DFT results

formula, space group, case, functional, remark, result
dissociative electron attachment to gas-phase Co(CO)3 producing Co(CO)2⁻ and CO, -, -, B2GP-PLYP-D3(BJ)//ωB97X-D3(BJ), not checked against measurements; spin-contaminated; a ground state's spin is unsure, thermochemical threshold energy at 0 K 0.77 eV
"SiI2N(C(CH3)(NCH3))(CH3)_ads → SiIN(C(CH3)(NCH3))(CH3)_ads + I_ads on IrSi(011) (Si termination, b < a < c)", -, -, optB88-vdW//rev-vdW-DF2, not checked against measurements, reaction energy (each species adsorbed separately) -0.78 eV
CHCHCCHC on Co(0001), -, -, rev-vdW-DF2, this method missed its lab check, formation energy (against CH4(g) and H2(g)) 5.50 eV
L12 TiIr3, -, r²SCAN geometry, PBEsol + Boltzmann transport with a constant mean free path, not checked against measurements, "transverse orbital magnetoresistance Δρ/ρ (averaged over three axes, with field times mean free path at 100 T nm) 1.1 %; transverse orbital magnetoresistance Δρ/ρ (averaged over three axes, with field times mean free path at 1000 T nm) 32 %; longitudinal orbital magnetoresistance Δρ/ρ (averaged over three axes, with field times mean free path at 100 T nm) 0.45 %; longitudinal orbital magnetoresistance Δρ/ρ (averaged over three axes, with field times mean free path at 1000 T nm) 7.0 %"
β-Si3N4, P63/m, "As on N's site, charge -1, spin 1/2, on the N site with 3 Si at a mean 1.74 Å, about C1 symmetry, nucleus: Si with 3 N at 1.75 to 1.77 Å, 1 As at 2.25 Å and 1 Si at 2.44 Å, with the most spin", HSE06 hybrid DFT, this charge is never the stable one, net spin on the atom (in its Voronoi cell) 0.331 electrons; net s spin on the atom (in its PAW sphere) 0.033 electrons; net p spin on the atom (in its PAW sphere) 0.089 electrons; net d spin on the atom (in its PAW sphere) 0.044 electrons
gaseous Al(hfac)Cl2, -, "10 Pa in 100 Pa of N2, hfac: hexafluoroacetylacetonate", unimolecular rate theory on ωB97M(2)//PBE0-D3(BJ), the same calculation in ωB97M-V missed its lab check on main-group rates; faster routes may be missing, log10 of an upper bound on the total one-step unimolecular decomposition rate in s⁻¹ (100 °C) -35.5; log10 of an upper bound on the total one-step unimolecular decomposition rate in s⁻¹ (200 °C) -23.6; log10 of an upper bound on the total one-step unimolecular decomposition rate in s⁻¹ (300 °C) -15.9; log10 of an upper bound on the total one-step unimolecular decomposition rate in s⁻¹ (400 °C) -10.5; temperature at which an upper bound on the total one-step unimolecular decomposition rate reaches 0.01 s⁻¹ 655 °C
a single Co adatom on one layer of pseudomorphic Ni on Ru(0001), -, -, transition-state theory on RPBE with PBEsol's prefactor, "not checked against measurements; it's partly embedded in the top layer; the added element's arrangement is assumed; only a scale, as the barrier is under 3 kT", rate per path of hopping in the easiest direction (400 °C) 3.6e+11 s⁻¹
rutile cell of 8 TiO2 formula units in which hafnium replaces 2 of the titanium atoms, -, "one quasi-random supercell, fully relaxed lattice, P1 symmetry, parent rutile axes a ≤ b", r2SCAN+rVV10, "this method missed its lab check; the cell is polar, so this may be a frozen ferroelectric's response; undoped rutile TiO2 comes out much too soft", soft-mode frequency along a 163 cm-1; soft-mode frequency along b 159 cm-1; soft-mode frequency along c 188 cm-1; soft-mode share of the ionic permittivity along a 0.73; soft-mode share of the ionic permittivity along b 0.67; soft-mode share of the ionic permittivity along c 0.68